| Crystal | System | Theory | Remark | Quadrupole coupling C_Q of ¹⁷O [MHz] | Field-gradient asymmetry η |
|---|---|---|---|---|---|
| amorphous Ga2O3 | O atom (bonded to 3 Ga; 3.12 Å from the defect) at an O vacancy holding one H (charge -1; as H on metal; the missing O was bonded to 4 Ga; nearest metals Ga at 1.9 Å, Ga at 2.1 Å, Ga at 2.2 Å, Ga at 2.3 Å and Ga at 3.2 Å) | r2SCAN meta-GGA | such values missed their lab check; a learned potential made the glass; metals trap two of the electrons, and in HSE06 such forms are almost never as stable as charge +1 | 5.43 | 0.52 |